crystal; case; functional; remark; result
second transition state in the aqueous cleavage of the Si-Si bond of SiH2(OH)-Si(SiH3)2GeH3 (a cluster model of SiGe) by water; "3 further explicit waters, in pure water, direct path with no adduct; at this point: H transfer"; B3LYP-D4/C-PCM; -; "distance between the central Si and the leaving Si 4.221 Å; absolute value of the imaginary frequency 917 cm⁻¹"
CF3CHO adsorbed on Rh(211); -; RPBE//rev-vdW-DF2; the same calculation in rev-vdW-DF2 missed its lab check on binding energies; "free energy of adsorption with harmonic vibrational contributions at 200 °C and 10 Pa 0.63 eV; free energy of adsorption with harmonic vibrational contributions at 300 °C and 10 Pa 0.91 eV; free energy of adsorption with harmonic vibrational contributions at 400 °C and 10 Pa 1.18 eV"
an isolated pair of neutral Si and Sc atoms; lowest electronic state found; scalar-relativistic r2SCAN; -; "ε_HOMO(R = 0.45 Å) -2.50 eV; ε_HOMO(R = 0.5 Å) -2.89 eV; ε_HOMO(R = 0.6 Å) -3.34 eV; ε_HOMO(R = 0.7 Å) -3.46 eV; ε_HOMO(R = 0.8 Å) -3.88 eV; ε_HOMO(R = 0.9 Å) -3.35 eV"
amorphous In-Ga-Zn-O (In:Ga:Zn = 10:1:1); "O atom (of a hydroxyl; neighbours In at 2.10 Å (which has 6 O), In at 2.20 Å (6 O), In at 2.27 Å (6 O); H at 1.037 Å; 1.04 Å from the defect) at interstitial H (charge +1; as a hydroxyl; nearest metals In at 2.5 Å, In at 2.6 Å, In at 2.8 Å, In at 2.9 Å and In at 2.9 Å)"; r²SCAN; "such values missed their lab check; a learned potential made the glass; the structure isn't a minimum in HSE06; includes a lasting rearrangement of the glass"; "¹⁷O quadrupole coupling constant (C_Q) 4.09 MHz; η (EFG) 0.35"
Ge; Fe at an interstitial site; DD-RSH-CAM; "a lower state may be missing; a charge may not be stable; a further charge may be stable; this method missed its lab check"; most positive stable charge 2 e
H_i in a-Ga2O3; E_F at the CBM, referenced to ½H2; DD-PBE0; "a learned potential made the glass; not checked against measurements"; "standard deviation of the formation energy over sites, charge state +1 0.20 eV; standard deviation of the formation energy over sites, charge state -1 0.36 eV; standard deviation σ of the site-resolved formation energies at charge -1 (hydridic H only at charge -1) 0.37 eV"
first intermediate in the aqueous cleavage of the Si-C bond of Si(CH2SiH3)(OH)2-CH2SiH3 (a cluster model of SiC or SiCO) by HF; "3 further explicit waters, etchant at 1 mol/L, dissociative path; at this point: with the bond broken and nothing in its place"; B3LYP-D4/C-PCM; -; silicon–carbon separation along the bond to the leaving group 3.869 Å
OH adsorption complex on clean Ti(0001); undissociated, 0.84 molecules/nm²; r2SCAN+rVV10; "this method missed its lab check; the slab's magnetism is unchecked; the slab's magnetism is probably much exaggerated; at best metastable, as a reacted form is lower in r2SCAN+rVV10"; energy of adsorption, negative when adsorption is favorable -5.67 eV